Computed values

r2SCAN+rVV10 gives K2PbSeSO8 (R3m) a reciprocal of the direction-averaged inverse hole effective mass of 2.837 mₑ.
r2SCAN meta-GGA gives MgCdSi2Sb4 (I-4) a reciprocal of the direction-averaged inverse hole effective mass of 0.159 mₑ and a largest normal-mode wavenumber at the simulation cell's Brillouin-zone center of 336.1 cm-1.
PBEsol+D3(BJ) predicts that SrBaO4 (C2/m, monoclinic) has a reciprocal of the direction-averaged inverse hole effective mass of 2.936 mₑ.
revTPSS gives Mg2CdTeSe2 (Cc, monoclinic) (remark: doubtful) a reciprocal of the direction-averaged inverse hole effective mass of 0.429 mₑ.
r2SCAN+SOC gives KICl2 (P6_3/mmc, hexagonal) a reciprocal of the direction-averaged inverse hole effective mass of 1.811 mₑ.
DFT (PBEsol) gives Li2CdSnTe4 (I-4, tetragonal) a reciprocal of the direction-averaged inverse hole effective mass of 0.333 mₑ, a VRH shear modulus G of 9.43 GPa, a Hill-averaged Young's modulus of 25.18 GPa, an elastic stiffness constant C11 of 32.10 GPa, an elastic stiffness constant C12 of 19.98 GPa and an elastic stiffness constant C13 of 22.50 GPa.
r2SCAN meta-GGA gives MgZnHgO3 (P2/m, monoclinic) (remark: doubtful) a reciprocal of the direction-averaged inverse hole effective mass of 1.152 mₑ.
AM05 gives CsNbO3 (P4mm, tetragonal) (remark: doubtful) a reciprocal of the direction-averaged inverse hole effective mass of 1.615 mₑ.
r2SCAN meta-GGA predicts that Zn3Al3SbAs2Se3 (Cm, monoclinic) has a reciprocal of the direction-averaged inverse hole effective mass of 0.266 mₑ and a ΔE_mix vs. R3m ZnAlAsSe and R3m ZnAlSbSe of 2.178 meV atom⁻¹.
mBJ gives ZnGa2SnN4 (Pmm2, orthorhombic) (remark: doubtful) a reciprocal of the direction-averaged inverse hole effective mass of 0.952 mₑ.
MS-PBEl predicts that ZrSe2Br2 (C2/m) has a reciprocal of the direction-averaged inverse hole effective mass of 2.162 mₑ.
DFT (PBEsol) gives HgAs2 (Pna2_1, orthorhombic) a reciprocal of the direction-averaged inverse hole effective mass of 0.475 mₑ, a VRH shear modulus G of 20.44 GPa, a Hill-averaged Young's modulus of 53.83 GPa, a largest normal-mode wavenumber at the simulation cell's Brillouin-zone center of 256.7 cm-1, a VRH Poisson's ratio of 0.317 and a longitudinal sound velocity vl (polycrystalline) of 3.256 km s⁻¹.
HSE06 hybrid DFT gives NaLiCs2S2 (C2/m, monoclinic) (remark: doubtful) a reciprocal of the direction-averaged inverse hole effective mass of 1.128 mₑ.
DFT (PBEsol) gives ZnCdAlGa3O8 (P-1, triclinic) (remark: doubtful) a reciprocal of the direction-averaged inverse hole effective mass of 1.937 mₑ.
DFT (PBEsol) gives BaPbHf2O6 (Imm2, orthorhombic) a reciprocal of the direction-averaged inverse hole effective mass of 1.159 mₑ.
BEEF-vdW gives Cd2Zn2SeTe3 (P-4m2, tetragonal) a reciprocal of the direction-averaged inverse hole effective mass of 0.149 mₑ.
r2SCAN meta-GGA predicts that ZnAl6SnN8 (P-42m) (remark: doubtful) has a reciprocal of the direction-averaged inverse hole effective mass of 1.115 mₑ.
DFT (PBEsol) gives CsAgI2 (P4/nmm) a reciprocal of the direction-averaged inverse hole effective mass of 0.590 mₑ, an elastic stiffness constant C11 of 20.41 GPa, an elastic stiffness constant C12 of 20.92 GPa, an elastic stiffness constant C13 of 6.75 GPa and an elastic stiffness constant C33 of 27.39 GPa.
optB88-vdW predicts that Ba3PtO4 (I4/mmm) (remark: doubtful) has a reciprocal of the direction-averaged inverse hole effective mass of 2.578 mₑ.
HSE06 hybrid DFT predicts that RbZnGaBr6 (P312, trigonal) (remark: doubtful) has a reciprocal of the direction-averaged inverse hole effective mass of 1.363 mₑ.
SG4 predicts that Al5As2Sb3 (R3m) has a reciprocal of the direction-averaged inverse hole effective mass of 0.215 mₑ.
r2SCAN-L gives ZrSi2C3 (Imm2) a reciprocal of the direction-averaged inverse hole effective mass of 0.844 mₑ.
DFT-LDA predicts that KCdCl2Br (P4/mmm, tetragonal) (remark: doubtful) has a reciprocal of the direction-averaged inverse hole effective mass of 0.461 mₑ.
rVV10 gives In2SrCl2Br2 (C2/m) (remark: doubtful) a reciprocal of the direction-averaged inverse hole effective mass of 1.065 mₑ.
AK13 predicts that Ag2SiS3 (C2/c, monoclinic) has a reciprocal of the direction-averaged inverse hole effective mass of 1.543 mₑ.
DFT (PBEsol) predicts that RbIn4I5 (I4/m) has a reciprocal of the direction-averaged inverse hole effective mass of 0.453 mₑ, a VRH shear modulus G of 6.06 GPa, a Hill-averaged Young's modulus of 16.17 GPa, an elastic stiffness constant C11 of 36.00 GPa and an elastic stiffness constant C12 of 9.74 GPa.
DFT-LDA predicts that Mg3Zn2O5 (R-3m, rhombohedral) has a reciprocal of the direction-averaged inverse hole effective mass of 1.104 mₑ.
HLE17 predicts that KSbTe2 (R-3m, rhombohedral) (remark: doubtful) has a reciprocal of the direction-averaged inverse hole effective mass of 1.337 mₑ.
DFT (PBEsol) gives Ra4BiP3H4 (R3m, rhombohedral) a reciprocal of the direction-averaged inverse hole effective mass of 0.224 mₑ, a VRH shear modulus G of 14.97 GPa, a Hill-averaged Young's modulus of 38.33 GPa, an elastic stiffness constant C11 of 55.30 GPa and an elastic stiffness constant C12 of 19.80 GPa.
DFT (PBEsol) predicts that Al2BN2P (Imm2, orthorhombic) has a reciprocal of the direction-averaged inverse hole effective mass of 0.445 mₑ, a VRH shear modulus G of 104.8 GPa, a Hill-averaged Young's modulus of 263.7 GPa, a VRH Poisson's ratio of 0.258 and a HV (empirical estimate) of 15.82 GPa.
TASK predicts that InGa4Sb5 (Imm2) has a reciprocal of the direction-averaged inverse hole effective mass of 0.075 mₑ.
r2SCAN meta-GGA predicts that Li8PoTe3 (Pm-3m, cubic) has a reciprocal of the direction-averaged inverse hole effective mass of 0.470 mₑ, a largest normal-mode wavenumber at the simulation cell's Brillouin-zone center of 396.7 cm-1 and a ΔE_mix vs. Fm-3m Li2Po and Fm-3m Li2Te of 1.633 meV atom⁻¹.